Computed values

The (11-20) face of HfZrBiSb (space group P-3m1, #164) (6.2 Å slab) was studied in r2SCAN, where its average nearest-neighbor distance equals 2.787 Å, its separation of the film's two opposite outermost atomic planes equals 4.582 Å and its closest atom–atom distance equals 2.710 Å.
Within r2SCAN, the (110) surface of Ti4CuGa5 (space group P4/m) (17.5 Å film) is found to have an average nearest-neighbor distance of 2.646 Å, a separation of the film's two opposite outermost atomic planes of 16.40 Å and a closest atom–atom distance of 2.426 Å.
Within PBEsol, the (0 0 1) face of AmI2 (space group P21/c, #14) (11.4 Å slab) is found to have an average nearest-neighbor distance of 3.104 Å, a separation of the film's two opposite outermost atomic planes of 10.91 Å and a closest atom–atom distance of 3.009 Å.
A 2D form of ordered PtSe1.5Te0.5 (space group P21/m, #11) (1-layer) was studied in r2SCAN+D3(BJ), where its average nearest-neighbor distance equals 2.533 Å, its vertical distance between the top and bottom atoms equals 8.600 Å, its lattice parameter a equals 3.771 Å and its cell length b equals 6.527 Å.
Within HSE06, the (0 1 0) face of MgPb2S3 (space group Immm, #71) (11.5 Å slab) is found to have an average nearest-neighbor distance of 2.625 Å, a separation of the film's two opposite outermost atomic planes of 9.041 Å and a closest atom–atom distance of 2.545 Å.
The (1 0 0) face of orthorhombic LuFeO3 (11.0 Å slab) was studied in HSE06, where its average nearest-neighbor distance equals 2.002 Å, its separation of the film's two opposite outermost atomic planes equals 9.987 Å and its closest atom–atom distance equals 1.878 Å.
The (11-20) face of SrIrGaO6 (space group P312, #149) (10.3 Å slab) was studied in r2SCAN, where its average nearest-neighbor distance equals 1.915 Å, its separation of the film's two opposite outermost atomic planes equals 10.95 Å and its closest atom–atom distance equals 1.685 Å.
Within PBEsol, the (1 0 1) face of BaMn2Bi2 (space group I4/mmm, #139) (8.6 Å slab) (remark: not the ground state) is found to have an average nearest-neighbor distance of 2.829 Å, a separation of the film's two opposite outermost atomic planes of 7.518 Å and a closest atom–atom distance of 2.647 Å.
The (10-10) surface of Ca2RhZn3 (space group P63/mmc) (13.8 Å film) was studied in r2SCAN, where its average nearest-neighbor distance equals 2.760 Å, its separation of the film's two opposite outermost atomic planes equals 12.61 Å and its closest atom–atom distance equals 2.526 Å.
The (1 1 0) face of Ti4RhPd (space group P4/mmm, #123) (8.6 Å slab) was studied in r2SCAN, where its average nearest-neighbor distance equals 2.616 Å, its separation of the film's two opposite outermost atomic planes equals 6.438 Å and its closest atom–atom distance equals 2.564 Å.
The (1 0 0) face of SrMgGe (space group Pnma, #62) (3.9 Å slab) was studied in r2SCAN, where its average nearest-neighbor distance equals 2.965 Å, its separation of the film's two opposite outermost atomic planes equals 2.767 Å and its closest atom–atom distance equals 2.803 Å.
The (1 1 0) face of Hf2TaRu (space group P4/mmm, #123) (9.1 Å slab) was studied in r2SCAN, where its average nearest-neighbor distance equals 2.750 Å, its separation of the film's two opposite outermost atomic planes equals 6.848 Å and its closest atom–atom distance equals 2.691 Å.